## gaseous AlPhCl2, name: dichloro(phenyl)aluminium
binary-encounter-Bethe (BEB) theory on G0W0 levels//ωB97X-D3(BJ) results
remark: not checked against measurements
total electron-impact ionization cross section Q_ion(10 eV): 0.132 Å²
total electron-impact ionization cross section Q_ion(12 eV): 0.888 Å²
total electron-impact ionization cross section Q_ion(15 eV): 3.65 Å²
total electron-impact ionization cross section Q_ion(20 eV): 9.07 Å²
total electron-impact ionization cross section Q_ion(30 eV): 16.5 Å²
total electron-impact ionization cross section Q_ion(50 eV): 22.3 Å²

## gaseous OsI2, name: osmium diiodide
binary-encounter-Bethe (BEB) theory on G0W0 levels//ωB97X-D3(BJ) results
remark: not checked against measurements
total electron-impact ionization cross section Q_ion(10 eV): 0.280 Å²
total electron-impact ionization cross section Q_ion(12 eV): 2.04 Å²
total electron-impact ionization cross section Q_ion(15 eV): 5.36 Å²
total electron-impact ionization cross section Q_ion(20 eV): 9.64 Å²
total electron-impact ionization cross section Q_ion(30 eV): 14.4 Å²
total electron-impact ionization cross section Q_ion(50 eV): 17.0 Å²

## gaseous Ti(MeCp)Br3, name: tribromo(methylcyclopentadienyl)titanium
binary-encounter-Bethe (BEB) theory on G0W0 levels//ωB97X-D3(BJ) results
remark: not checked against measurements
total electron-impact ionization cross section Q_ion(10 eV): 0.278 Å²
total electron-impact ionization cross section Q_ion(12 eV): 2.18 Å²
total electron-impact ionization cross section Q_ion(15 eV): 6.62 Å²
total electron-impact ionization cross section Q_ion(20 eV): 13.8 Å²
total electron-impact ionization cross section Q_ion(30 eV): 23.2 Å²
total electron-impact ionization cross section Q_ion(50 eV): 30.1 Å²

## gaseous RuBr2(CO)3, name: dibromotricarbonylruthenium
binary-encounter-Bethe (BEB) theory on G0W0 levels//ωB97X-D3(BJ) results
remark: not checked against measurements
total electron-impact ionization cross section Q_ion(10 eV): 0.303 Å²
total electron-impact ionization cross section Q_ion(12 eV): 1.81 Å²
total electron-impact ionization cross section Q_ion(15 eV): 4.82 Å²
total electron-impact ionization cross section Q_ion(20 eV): 9.27 Å²
total electron-impact ionization cross section Q_ion(30 eV): 16.1 Å²
total electron-impact ionization cross section Q_ion(50 eV): 21.6 Å²

## gaseous WO2Me, name: methyldioxotungsten
binary-encounter-Bethe (BEB) theory on G0W0 levels//ωB97X-D3(BJ) results
remark: not checked against measurements
total electron-impact ionization cross section Q_ion(10 eV): 0.0690 Å²
total electron-impact ionization cross section Q_ion(12 eV): 0.305 Å²
total electron-impact ionization cross section Q_ion(15 eV): 1.38 Å²
total electron-impact ionization cross section Q_ion(20 eV): 3.90 Å²
total electron-impact ionization cross section Q_ion(30 eV): 7.31 Å²
total electron-impact ionization cross section Q_ion(50 eV): 10.2 Å²

## gaseous Hf(OEt)4, name: tetraethoxohafnium
binary-encounter-Bethe (BEB) theory on Hartree-Fock orbitals with an ωB97M-V threshold results
remark: not checked against measurements
total electron-impact ionization cross section Q_ion(10 eV): 0.169 Å²
total electron-impact ionization cross section Q_ion(12 eV): 0.876 Å²
total electron-impact ionization cross section Q_ion(15 eV): 3.18 Å²

## gaseous SnCl3(NHtBu), name: (tert-butylamido)trichlorotin
binary-encounter-Bethe (BEB) theory on G0W0 levels//ωB97X-D3(BJ) results
remark: not checked against measurements
total electron-impact ionization cross section Q_ion(10 eV): 0.0339 Å²
total electron-impact ionization cross section Q_ion(12 eV): 0.340 Å²
total electron-impact ionization cross section Q_ion(15 eV): 3.30 Å²
total electron-impact ionization cross section Q_ion(20 eV): 9.78 Å²
total electron-impact ionization cross section Q_ion(30 eV): 18.8 Å²
total electron-impact ionization cross section Q_ion(50 eV): 25.9 Å²

## gaseous SbH, name: antimony monohydride
binary-encounter-Bethe (BEB) theory on G0W0 levels//ωB97X-D3(BJ) results
remark: not checked against measurements
total electron-impact ionization cross section Q_ion(10 eV): 0.362 Å²
total electron-impact ionization cross section Q_ion(12 eV): 1.12 Å²
total electron-impact ionization cross section Q_ion(15 eV): 2.31 Å²
total electron-impact ionization cross section Q_ion(20 eV): 3.77 Å²
total electron-impact ionization cross section Q_ion(30 eV): 5.30 Å²
total electron-impact ionization cross section Q_ion(50 eV): 5.83 Å²

## gaseous SnF(NH2), name: amidofluorotin
binary-encounter-Bethe (BEB) theory on Hartree-Fock orbitals with an ωB97M-V threshold results
remark: not checked against measurements
total electron-impact ionization cross section Q_ion(10 eV): 0.0170 Å²
total electron-impact ionization cross section Q_ion(12 eV): 0.585 Å²
total electron-impact ionization cross section Q_ion(15 eV): 1.40 Å²

## gaseous TeBr2, name: tellurium dibromide
binary-encounter-Bethe (BEB) theory on G0W0 levels//ωB97X-D3(BJ) results
remark: not checked against measurements
total electron-impact ionization cross section Q_ion(10 eV): 0.450 Å²
total electron-impact ionization cross section Q_ion(12 eV): 1.41 Å²
total electron-impact ionization cross section Q_ion(15 eV): 4.05 Å²
total electron-impact ionization cross section Q_ion(20 eV): 7.65 Å²
total electron-impact ionization cross section Q_ion(30 eV): 11.8 Å²
total electron-impact ionization cross section Q_ion(50 eV): 14.1 Å²

## gaseous CdF, name: cadmium monofluoride
binary-encounter-Bethe (BEB) theory on G0W0 levels//ωB97X-D3(BJ) results
remark: not checked against measurements
total electron-impact ionization cross section Q_ion(10 eV): 0.106 Å²
total electron-impact ionization cross section Q_ion(12 eV): 0.306 Å²
total electron-impact ionization cross section Q_ion(15 eV): 0.918 Å²
total electron-impact ionization cross section Q_ion(20 eV): 1.90 Å²
total electron-impact ionization cross section Q_ion(30 eV): 3.66 Å²
total electron-impact ionization cross section Q_ion(50 eV): 5.32 Å²

## gaseous V(O)Me2, name: dimethyloxovanadium
binary-encounter-Bethe (BEB) theory on Hartree-Fock orbitals with an ωB97M-V threshold results
remark: not checked against measurements
total electron-impact ionization cross section Q_ion(10 eV): 0.0649 Å²
total electron-impact ionization cross section Q_ion(12 eV): 0.349 Å²

## gaseous Mg(SiH3)Cl, name: chloro(silyl)magnesium
binary-encounter-Bethe (BEB) theory on G0W0 levels//ωB97X-D3(BJ) results
remark: not checked against measurements
total electron-impact ionization cross section Q_ion(10 eV): 0.0511 Å²
total electron-impact ionization cross section Q_ion(12 eV): 0.648 Å²
total electron-impact ionization cross section Q_ion(15 eV): 2.77 Å²
total electron-impact ionization cross section Q_ion(20 eV): 5.85 Å²
total electron-impact ionization cross section Q_ion(30 eV): 9.42 Å²
total electron-impact ionization cross section Q_ion(50 eV): 11.4 Å²

## gaseous MoMeF4, name: tetrafluoro(methyl)molybdenum
binary-encounter-Bethe (BEB) theory on G0W0 levels//ωB97X-D3(BJ) results
remark: not checked against measurements
total electron-impact ionization cross section Q_ion(10 eV): 0.00832 Å²
total electron-impact ionization cross section Q_ion(12 eV): 0.0866 Å²
total electron-impact ionization cross section Q_ion(15 eV): 0.443 Å²
total electron-impact ionization cross section Q_ion(20 eV): 2.47 Å²
total electron-impact ionization cross section Q_ion(30 eV): 6.22 Å²
total electron-impact ionization cross section Q_ion(50 eV): 9.97 Å²

## gaseous CClI2, name: chlorodiiodomethyl radical
binary-encounter-Bethe (BEB) theory on G0W0 levels//ωB97X-D3(BJ) results
remark: not checked against measurements
total electron-impact ionization cross section Q_ion(10 eV): 0.276 Å²
total electron-impact ionization cross section Q_ion(12 eV): 1.67 Å²
total electron-impact ionization cross section Q_ion(15 eV): 4.36 Å²
total electron-impact ionization cross section Q_ion(20 eV): 8.40 Å²
total electron-impact ionization cross section Q_ion(30 eV): 13.2 Å²
total electron-impact ionization cross section Q_ion(50 eV): 16.1 Å²

## gaseous TiCp(OH)3, name: (cyclopentadienyl)trihydroxotitanium
binary-encounter-Bethe (BEB) theory on G0W0 levels//ωB97X-D3(BJ) results
remark: not checked against measurements
total electron-impact ionization cross section Q_ion(10 eV): 0.206 Å²
total electron-impact ionization cross section Q_ion(12 eV): 0.967 Å²
total electron-impact ionization cross section Q_ion(15 eV): 3.20 Å²
total electron-impact ionization cross section Q_ion(20 eV): 7.69 Å²
total electron-impact ionization cross section Q_ion(30 eV): 14.3 Å²
total electron-impact ionization cross section Q_ion(50 eV): 20.1 Å²